With r2SCAN with HSE06 band edges, we obtain for Si on P's site in MgCuP (space group Pnma) (in the growth that favours it most) an E_form (E_F at midgap) of 1.28 eV.
With r2SCAN with HSE06 band edges, we obtain for Li_Mg in monoclinic MgZn₂(AsO₄)₂ (space group P2₁/c) (remark: further charges may be stable) a PL band width W(300 K) for electron capture by the 0 state of 0.66 eV.
With r²SCAN, we obtain for Va_Ag⁰ in delafossite AgInO₂ (space group R3̄m) (Ag-rich growth conditions) a formation energy of 1.71 eV.
Calculations on a monoclinic Ta-Mo compound TaMo₅(001) slab (space group C2/m) (top layer Mo, then Mo, Mo and Ta) with r²SCAN yield a work function of 3.83 eV.
Calculations on monoclinic SrB₂S₄ (space group P2₁/c) with r2SCAN with HSE06 band edges yield a p-type doping limit above the VBM of 0.14 eV and a depth of the n-type pinning level below E_C of 1.64 eV.
Calculations on an orthorhombic La-Pd-Ga compound La₄Pd₃Ga(001) slab (space group Pmm2) (top layer La, then Pd, Pd, La and La) with r²SCAN yield a work function of 2.53 eV.
Calculations on the (11-20) surface of ZrTe (space group P-6m2) (ending in ZrTe over ZrTe) with r²SCAN yield a specific surface energy of 1.10 J/m2.
Calculations on P_Si in β-Si₃N₄ with r²SCAN (remark: some electrons of P_Si(-3) may be the host's own) yield a metastable (-2/-3) defect level above the top of the valence band of 4.10 eV.
Calculations on the (010) surface of Y3Co2 (space group Pnnm) (ending in Co over Y) with r²SCAN yield a specific surface energy of 1.23 J/m2.
Calculations on a triclinic copper nickel fluoride CuNiF₅(100) slab (space group P1̄) (top layer F, then F and F and, on the other side, top layer F, then F and CuNi) with r²SCAN (remark: The work function lies outside the usual range, so it may be wrong) yield an avg. surface energy γ_s of 0.41 J/m2 and a mean surface stress (f_xx + f_yy)/2 (tension positive) of 0.3 N/m.
Calculations on a hexagonal scandium manganese germanide ScMnGe(0001) slab (space group P6̄2m) (top layer Mn₃Ge₂, then Sc₃Ge) with r²SCAN yield a work function of 4.45 eV.
With r²SCAN, we obtain for Va_Mg⁰ in cubic ordered Mg₀.₂₅Zn₀.₇₅Se (space group P4̄3m) (Mg-rich growth conditions) a net magnetic moment change Δμ of 0.0 μ_B.
With HSE06, we obtain for the (Sc_Zr–Hf_Zr) defect complex in baddeleyite (ZrO₂) an E_b (E_F at midgap, isolated defects minus complex) of 0.01 eV, an E_b (E_F at the CBM, isolated defects minus complex) of 0.01 eV and an E_b (neutral pair from neutral constituents, isolated defects minus complex) of 0.00 eV.
Calculations on a random alloy of NiZn₀.₄₇₆Sc₀.₅₂₄Sb (space group F4̄3m) with r²SCAN yield a ΔH_f of -0.58 eV per atom.
With r²SCAN, we obtain for a monoclinic sodium aluminum sulfide Na₃AlS₃(102̄) slab (space group P2₁/c) (top layer Na, then Na and 2 S) an unoccupied surface-state position below the conduction band edge of 0.40 eV and a mean in-plane tensile surface stress of 0.1 N/m.
Calculations on the (P_Te–Ag_Cd) defect complex in zinc-blende CdTe with HSE06 (remark: the host may rearrange around P_Te(+1)) yield an E_b (E_F at the VBM, isolated defects minus complex) of 0.80 eV.